With ωB97M-V//ωB97X-D3(BJ), we obtain for gaseous As(SMe)2 (name: bis(methanethiolato)arsenic) (remark: not checked against measurements) an adiabatic ionization energy of 6.81 eV. Calculations on a Li-on-Rh substitution in rhodium silicide (RhSi) (Pnma) (rich limits set by the pure elements or spontaneous vacancies, ignoring other compounds) with optB86b-vdW on r2SCAN geometries (remark: not checked against measurements) yield a Li impurity formation energy in the Rh-rich limit, referenced to bulk Li of 1.49 eV and a Li impurity formation energy in the Si-rich limit, referenced to bulk Li of -0.08 eV. With RPBE on r2SCAN+rVV10 geometries, we obtain for a shorted capacitor of polar (Pca21) HfO2 (001) between Mo(110) electrodes (8 cation planes thick, bcc Mo strained to fit the film, abrupt single-domain model, polarization counted from cubic fluorite, with 1/2 O removed and 1/2 N added for each outermost cation at its top interface, polarized toward the top interface) (remark: not checked against measurements; includes any change in the interface's reconstruction) an energy change from the stoichiometric interface (relative to O2 and N2 at 0 K, uncorrected) of 2.19 eV per O replaced. With PBEsol at r2SCAN's lattice, we obtain for a defect pair of a S-on-As substitution and a vacancy on the As sublattice in CuAu-I ordered As2GaIn (P-4m2) (In and Ga in alternate (001) planes (the real alloy is mostly random), charge 0, C1 symmetry, local vibrational mode: the only one) (remark: may lie within the host's longitudinal optical band) a harmonic vibrational frequency (64-site supercell, single k-point) of 267 cm⁻¹. With PBEsol on rescaled r2SCAN geometries, we obtain for F trapped at a vacancy of W in WSi2 (I4/mmm) (F next to 1 Si, including the vacancy's formation, F taken from HF with release of H2, removed W referred to the pure element) (remark: not checked against measurements; vacancy energies converge slowly with the cell's size in this crystal) a dissolution energy neglecting zero-point vibrations of 4.39 eV and a dissolution energy with r2SCAN zero-point correction of 4.34 eV. With r2SCAN meta-GGA, we obtain for a defect pair of a C-on-S substitution and a Re-on-Mo substitution in 2H-molybdenum disulphide (P63/mmc) (2H polytype, at the measured lattice, charge 0, Cs symmetry, atom: the defect's C, with 1 Re and 2 Mo as neighbours) an Einstein frequency along the stiffest axis (all other atoms fixed) of 587 cm⁻¹, a ν̃_E (intermediate-stiffness axis, all other atoms fixed) of 583 cm⁻¹ and an Einstein wavenumber along the softest principal axis (all other atoms fixed) of 564 cm⁻¹. Calculations on a short-circuited TiN(111)/HfO2(001)/TiN(111) capacitor with a polar Pca2_1 film and Ti-terminated electrodes (8 cation planes thick, rock-salt TiN strained to fit the film, abrupt single-domain model, polarization counted from cubic fluorite, polarized from bottom to top, with one O moved from the film's outermost layer into the electrode at the bottom interface, one per 79 Å², neutral cell) with PBEsol on r2SCAN+rVV10 geometries (remark: the same calculation in r2SCAN+rVV10 missed its lab check; an electrode reconstructed; the defect may be spread over several sites; includes a slide or shear of the stack) yield an energy to transfer that O atom into the electrode of 0.63 eV. Calculations on a Zn atom (bonded to 4 O; 3.46 Å from the defect) at interstitial H (charge -1; as H on metal; nearest metals Zn at 1.6 Å, Zn at 1.8 Å, Zn at 3.0 Å, Zn at 3.0 Å and Zn at 3.2 Å) in a-GaZnO (Ga:Zn = 1:5) with r2SCAN meta-GGA (remark: not checked against measurements; a learned potential made the glass; usually not the lowest form at this charge; without the cell's charged background, about 0.2 eV higher per unit of positive charge; with the core hole its sign may differ) yield an initial-state Zn 1s core-level shift (CLS) from the mean Zn binding energy in the defect-free film of -0.09 eV and an initial-state chemical shift of the Zn 1s XPS binding energy from the same atom's defect-free value of 0.00 eV. Calculations on interstitial H near the interface of HfO2 on Ge(001) (0.5 Å into the Ge from interface 2, the lower (001) face of Ge against HfO2, bonded to 1 O at charge +1, bonded to 1 O at charge -1) with r2SCAN meta-GGA (remark: one site in one model; shallow levels aren't counted; its depth differs with its charge) yield a q for all EF within the Ge band gap of 1 e. Calculations on an ordered monolayer of the amine C12H27N (R-NH2 → RNH2*, R = dodecyl) on bare rutile SnO2(110) with r2SCAN+rVV10 on rev-vdW-DF2 geometries (remark: this kind of calculation missed its lab check; sensitive to the slab's thickness; at one density or more, not every molecule is bonded to the surface) yield an optimal packing density among 2.33, 3.11 and 4.66 (lowest energy per molecule) of 2.33 molecules/nm². With r2SCAN+rVV10, we obtain for a single Al adatom on monolayer 1T-SnS2 (remark: this method missed its lab check on barriers; a lower route may have been missed; may depend on the cell and k-mesh) a ΔE_hop, easy direction of 1.535 eV. With RPBE//r2SCAN+rVV10, we obtain for the reaction O-H* + In(EtCp) → O-In* + EtCpH (first ligand exchange) on hydroxylated bixbyite In2O3(111), with 3.4 bridging OH per nm² (1.78 nm² cell) (remark: r2SCAN+rVV10 missed its lab check on barriers; a higher saddle may lie on the way) an activation energy from the adsorbed state of 1.59 eV, a ΔE‡ measured from the infinitely separated reactants of 1.07 eV, a reverse barrier height with respect to the products in their adsorbed state of 0.27 eV and an overall barrier height, largest energy difference between any state and a later, higher one, counting desorption of 1.59 eV. With LAK on r2SCAN geometries, we obtain for an O atom (bonded to 3 In and 1 Zn; 3.53 Å from the defect) at interstitial H (charge +1; as a hydroxyl; nearest metals Zn at 2.4 Å, Zn at 2.4 Å, Zn at 2.7 Å, In at 2.8 Å and Ga at 2.9 Å) in InGaZnO4 in a low-density amorphous state at 5.24 g/cm³ (remark: such values missed their lab check; a learned potential made the glass; includes a lasting rearrangement of the glass) an oxygen-17 quadrupolar coupling C_Q of -2.88 MHz. With HSE06 hybrid DFT, we obtain for a defect pair of antisite N on the O sublattice and a vacancy on the O sublattice in sinoite (disilicon dinitride oxide) (in its lowest form at each charge) (remark: not checked against measurements) a charge-state transition level (−/0) referenced to the VBM of 2.08 eV, a pressure coefficient of ε(0/-1) − EV of 4 meV/GPa and a d[EC − ε(0/-1)]/dP of 53 meV/GPa. With RPBE//rev-vdW-DF2, we obtain for the reaction CH2CHCHCH* → CHCHCHCH* + H* on Al-terminated Ni2Al3(10-11) (remark: not checked against measurements) a surface reaction energy ΔE, each adsorbate in its own cell of 0.30 eV. Calculations on a Hf atom (bonded to 10 C and 2 Cl, and to O of the surface) of intact adsorbed HfCp2Cl2 on hydroxylated monoclinic HfO2 (-111) facet with 2.3 terminal OH and 2.3 μ-OH groups per nm² (coverage 0.76 per nm²) with r2SCAN+rVV10 yield a min. Hf-C bond distance of 2.50 angstrom, a max. Hf-C bond distance of 2.55 angstrom, a min. Hf-Cl bond distance of 2.58 angstrom, a max. Hf-Cl bond distance of 2.76 angstrom, a bond length between adsorbate Hf and surface O of 2.11 angstrom and a perpendicular height above the outermost heavy atom of the adsorbate-free substrate of 2.1 angstrom.